Simulation summary

TaNbC2 (Imm2); PBEsol; formation energy -0.23 eV per atom
K2SnBr6 (P4/mnc, No. 128); LAK; formation energy -1.51 eV per atom; vs experimental value: K2SnBr6 (phase not stated): formation enthalpy -1218 kJ/mol, or -1.4026 eV/atom (298 K)